First-principles data

[HISS] SiO2 on Si0.75Ge0.25(001) strained to Si, Si dangling bond (backed by two Si and one Ge, a centre of the Pb family) near the interface, 0.9 Å into the Si0.75Ge0.25 from interface 1, total charge 0, reaction: Si-F + H2O → Si-OH + HF (remark: one path at one site in one model; the reactants have a lower arrangement; not checked against measurements): IS energy vs. isolated neutral passivated site + H₂O(g) = 0.16 eV
[HISS] Si DB with three O nearest neighbours near the Si(001)/SiO₂ interface (model #2), 2.6 Å into the amorphous SiO2 from interface 1, total charge 0, reaction: Si-Cl + H2O → Si-OH + HCl (remark: one path at one site in one model; not checked against measurements): IS energy vs. isolated neutral passivated site + H₂O(g) = -0.13 eV, saddle-point energy measured from the neutral passivated site and a gas-phase H₂O molecule at infinite separation = 0.95 eV, EFS relative to isolated neutral passivated site + H₂O(g) = -0.51 eV
[HISS] •Si≡Si3 defect near the HfO₂/Si(001) interface, 0.6 Å into the Si from interface 1, the upper (001) face of Si against HfO2, total charge 0, reaction: Si-H + H2O → Si-OH + H2 (remark: one path at one site in one model; an end point may not be fully relaxed; not checked against measurements): IS energy vs. isolated neutral passivated site + H₂O(g) = -0.04 eV, saddle-point energy measured from the neutral passivated site and a gas-phase H₂O molecule at infinite separation = 2.05 eV, EFS relative to isolated neutral passivated site + H₂O(g) = 0.21 eV
[r²SCAN+rVV10] As_2O≡Ga• near Al₂O₃ on cation-terminated In₀.₅Ga₀.₅As(001), 0.5 Å into the In0.5Ga0.5As from interface 2, the lower cation-terminated (001) face of In0.5Ga0.5As against Al2O3, total charge 0, reaction: Ga-Cl + H2O → Ga-OH + HCl (remark: one path at one site in one model; not checked against measurements): IS energy vs. isolated neutral passivated site + H₂O(g) = 0.11 eV, saddle-point energy measured from the neutral passivated site and a gas-phase H₂O molecule at infinite separation = 1.74 eV, EFS relative to isolated neutral passivated site + H₂O(g) = 1.70 eV